Calculated properties

lanthanum indium germanide La6In5Ge (Cmmm) / r2SCAN / interband ε2 (3 eV) 11 / interband ε2 (5 eV) 7.7
Zn3Ga2Al3 intermetallic (Immm) / r2SCAN / interband ε2 (3 eV) 7.9 / interband ε2 (5 eV) 1.2
Ca2CeN2 (R-3m) / r2SCAN+rVV10 / interband ε2 (3 eV) 5.4 / interband ε2 (5 eV) 3.9
CeNi2Al3 intermetallic (P6/mmm) / r2SCAN / interband ε2 (3 eV) 16 / interband ε2 (5 eV) 10
La2IrAl3 intermetallic (P63/mmc) / r2SCAN / interband ε2 (3 eV) 16 / interband ε2 (5 eV) 8.4
BaAu (Fm-3m) / r2SCAN / interband ε2 (3 eV) 0.09 / interband ε2 (5 eV) 6.6
V2GeN (P63/mmc) / r2SCAN / interband ε2 (3 eV) 12 / interband ε2 (5 eV) 11
Au3In2Sn2 intermetallic (C2/m) / r2SCAN / interband ε2 (3 eV) 8.8 / interband ε2 (5 eV) 3.8